With r2SCAN+rVV10, we obtain for a short-circuited Al(001)/PbTiO3(001)/Al(001) capacitor with a tetragonal P4mm film (17 cation planes thick, ending in PbO, fcc Al strained to fit the film, abrupt single-domain model) (remark: this method missed its lab check; sensitive to the k-mesh; a band edge is near the Fermi level in r2SCAN+rVV10, so carriers may spill into the film; includes any change in the interface's bonding) an n-type SBH difference between polarization states (away from minus toward the electrode) of 0.40 eV, an electron barrier for polarization away from the electrode minus that for polarization toward it, with the difference scaled to a thick film of 0.42 eV and an effective screening length λ of 0.020 angstrom.

With r2SCAN + defect scattering theory, we obtain for Al-site Cl in Al$_{3}$Ru$_{2}$ [I4/mmm] (Al (2a) site) (remark: not checked against measurements) a direction-averaged residual resistivity per atomic percent in the dilute limit of 34.7 μΩ cm per at.%, a Δρ0,a/c in the dilute limit of 16.3 μΩ cm per at.% and a c-axis residual resistivity per atomic percent in the dilute limit of 71.5 μΩ cm per at.%.

Calculations on the band of the bend of OH bonded to two Hf (the lower in wavenumber of 2 such; one mode per cell) at the reacting site before the step O-H* + SiMe3Cl → O-SiMe3* + HCl on hydroxylated monoclinic HfO2(-111), with 2.3 terminal OH and 2.3 bridging OH per nm² (1.3 nm² cell) with rev-vdW-DF2 (remark: such values missed their lab check in r2SCAN+rVV10) yield a harmonic vibrational frequency of 947 1/cm.

With r2SCAN + Landauer transport, we obtain for Si at the Σ11 STGB (boundary plane (113), tilt axis [1-10]) in fcc Al (replacing Al, 7.56 solute atoms per nm²) (remark: this method missed its lab check on pure metals' clean boundaries; may not be converged) an excess specific resistance relative to the clean boundary of 0.050 fΩ m², an area-normalized resistance of 0.396 fΩ m², a mean electron reflectance of 36.3 % and a Landauer–Büttiker conductance per unit area of 0.9161 ×10¹⁵ S/m².

With r²SCAN, we obtain for a hydroxyl's H at interstitial H (charge +1) in Ga2O3 (amorphous) (remark: such values missed their lab check, which had only other elements; a learned potential made the glass; some sites include a lasting rearrangement of the glass) an arithmetic mean of the ²H C_Q magnitudes at 16 sites of 0.241 MHz, a minimum magnitude of the ²H quadrupolar coupling constant C_Q over 16 sites of 0.172 MHz, a largest absolute ²H quadrupole coupling constant C_Q among 16 sites of 0.292 MHz and a 1σ spread in the magnitude of C_Q(²H) across 16 sites of 0.045 MHz.

Calculations on interstitial Al in amorphous ZrSiO4 (charge state +3, EF at midgap, averaged over the lowest-energy site of each cell) with DD-PBE0 on r2SCAN geometries (remark: not checked against measurements; a learned potential made the glass) yield a solution energy referenced to the isolated Al atom of -8.22 eV.

With ωB97X-D3(BJ), we obtain for the vapor-phase conversion of NiCl2 into NiH(OH)Cl2 via H2O oxidative addition (remark: spin-contaminated; a species has a lower, rearranged form) a Ni Hirshfeld charge (product) of 0.27 e.

With HSE, we obtain for Cl on F's site next to a vacancy of F in CaF2 [Fm-3m] (in the lowest form on its migration path) (remark: not checked against measurements) an Ω_rel for q = +1 with EF at the valence-band maximum of 16.3 Å3 and a relaxation volume at charge +1, Fermi level at the bottom of the conduction band of 28.5 Å3.

With r²SCAN, we obtain for substitutional Ir (IrGe) in alpha-germanium (at the measured lattice, charge +1, atom: Ge with 1 Ir at 2.38 Å and 3 Ge at 2.48 Å, 2.4 Å from the defect) a ground-state q_Bader(Ge) of 0.19 e and a defect-induced change in the Bader charge on germanium of 0.19 e.

Calculations on the reaction In (adatom) + Sb (top layer) → In (top layer) + Sb (adatom) (incorporation of an adatom) on clean Si(001)-2×1, with its top layer of Sb (2.36 nm² supercell) with r2SCAN+rVV10 (remark: not checked against measurements; includes a rearrangement of the surface) yield an incorporation energy (negative if favourable) of 0.59 eV.

With r2SCAN + transition-state theory with a kT/h prefactor, we obtain for silicon dangling bond with two Si neighbors and one O neighbor, near the interface between Si(001) and SiO2 (1.2 Å into the Si from interface 1, total charge 0, reaction: Si• + NH3 → Si-NH2 + H) (remark: one path at one site in one model; the released atom ends up bonded, not free; an end point may not be fully relaxed; more than one step, with one saddle converged; not checked against measurements) a base-10 logarithm of the zero-point-corrected forward rate in s⁻¹ at 125 °C of 8.3 and a base-10 logarithm of the zero-point-corrected forward rate in s⁻¹ at 400 °C of 10.4.

With ωB97X-D3(BJ), we obtain for the product complex of the gas-phase ligand exchange NbF5 + SiH(CH3)3 → NbHF4 + SiF(CH3)3 (singlet) an entropy with respect to the infinitely separated reactants (298 K, 1 bar) of -140.3 J/(mol K) and a Σq_Hirshfeld (atoms of reactant 1) of -0.17 e.